monoclinic Co3 Ga3 Zn1 [P21/m, monoclinic] by r2SCAN -> total magnetic moment per atom 0.00 Bohr magnetons per atom
monoclinic Cu10 O29 W8 [C2/m, monoclinic] by HSE06 -> total magnetic moment per atom 0.00 Bohr magnetons per atom
monoclinic As2 Ca1 S6 Si1 [P21, monoclinic] by r2SCAN -> total magnetic moment per atom 0.00 Bohr magnetons per atom
Heusler ScPt2Sn by r2SCAN -> total magnetic moment per atom 0.00 Bohr magnetons per atom
trigonal Ge4 Hg3 [P-3m1, trigonal] by r2SCAN+rVV10 -> total magnetic moment per atom 0.00 Bohr magnetons per atom
triclinic Cu5 Zr3 [P-1, triclinic] by r2SCAN -> total magnetic moment per atom 0.00 Bohr magnetons per atom
CuGe2O5 [C2/m] by r2SCAN -> total magnetic moment per atom 0.00 Bohr magnetons per atom
trigonal Al2 Mg1 Se4 [P-3m1, trigonal] by r2SCAN -> total magnetic moment per atom 0.00 Bohr magnetons per atom